First-principles data

ZnBeS$_2$ (space group Cm)
functional: PET-OMat-S (machine-learned potential)
bulk elastic modulus: 78 GPa

Al$_3$In$_2$As$_4$Sb (space group I$\bar{4}$m2), neutral Al on the As site ($\mathrm{Al_{As}}$) (site 1 of 2), relative to the pure elements, supercell of 30 atoms
functional: HSE06 hybrid DFT
remark: doubtful: it includes the strain energy of another functional's geometry
formation energy E$_f$: 3.41 eV

CsTi5Se8 (space group C2/m), Bi substituting for Se (site 3 of 4), 1 in 16
functional: PET-OMAD-S (machine-learned potential)
energy of substitution: 2.39 eV

ZnAuTi$_4$(110) surface (space group P4/mmm), t$_{film}$ = 8.5 Å
functional: PET-OMat-S (machine-learned potential)
surface energy γ: 1.76 J/m2

ScHf3N2 (space group P-3m1), neutral Sc-on-Hf antisite, 36-atom cell
functional: r2SCAN meta-GGA
density of electronic states g(E) within roughly 0.4 eV on either side of the Fermi level: 0.649 states/eV per atom

MnBaN$_3$, (100)-cut slab, roughly 8 angstroms thick, using the ordered phase's crystallographic axes, outermost manganese atoms replaced by technetium
functional: r2SCAN meta-GGA
density of electronic states g(E) within roughly 0.2 eV on either side of the Fermi level: 0.424 states/eV per atom

ZnMgSSe (space group Cm), P on the Se site ($\mathrm{P_{Se}}$) (next to 4 Zn), doped with 11.1% phosphorus
functional: LAK
maximum local spin moment: 0.202 μ_B

VMoC$_2$(10$\bar{1}$0) surface (space group P$\bar{3}$m1), t$_{film}$ = 9.9 Å
functional: HSE06 hybrid DFT
density of electronic states g(E) within roughly 0.2 eV on either side of the Fermi level: 0.417 states/eV per atom

Zn$_7$CdS$_7$Se (space group Pm), neutral Cd self-interstitial ($\mathrm{Cd_{i}}$), 32 atoms/cell
functional: HSE06 hybrid DFT
computed max. energy gap near E$_F$: 0.838 eV
computed occupied-unoccupied gap: 0.793 eV

MnAl4, (110) film, about 9 Å thick ({210} on the underlying cubic axes), with Ga for the outermost Al
functional: DFT (PBEsol)
computed bandgap: 0.00 eV

SnNb$_2$Ti (space group P4$_2$/mmc), Ta on the Nb site ($\mathrm{Ta_{Nb}}$), substituted fraction x = 1/16
functional: r2SCAN+SOC
remark: doubtful: it includes the strain energy of another functional's geometry
energy of substitution: 0.25 eV

Ca3PdAl3Ge2 (space group P-62m), (10-10) surface, 12.0 Å film
functional: HSE06 hybrid DFT
density of electronic states g(E) within roughly 0.2 eV on either side of the Fermi level: 0.445 states/eV per atom

Hf5CuZn4 (space group P4/mmm)
functional: DFT (PBEsol)
elastic tensor component C$_{33}$: 155.4 GPa
elastic tensor component C$_{44}$: 73.99 GPa
polycrystalline Poisson's ratio ν (Hill average): 0.347
longitudinal acoustic velocity (polycrystalline average): 3.992 km/s
transverse sound velocity v$_t$ of the polycrystalline aggregate: 1.931 km/s
θ$_D$^el: 250.8 K

PtSnNbS$_6$ (space group P3m1), neutral S vacancy ($\mathrm{V_{S}}$) (site 2 of 6), relative to the pure elements, supercell of 36 atoms
functional: SevenNet-l3i5 (machine-learned potential)
remark: doubtful: it includes the strain energy of another functional's geometry
formation energy E$_f$: 1.29 eV

alpha-Zr$_2$N$_2$S(11$\bar{2}$0) surface, t$_{film}$ = 3.6 Å
functional: PET-OMat-S (machine-learned potential)
surface energy γ: 1.34 J/m2

Sc5CoGa4 (space group P4/mmm), (110) surface, 6.8 Å film
functional: r2SCAN meta-GGA
remark: doubtful
net magnetic moment μ: 0.03 μ_B/atom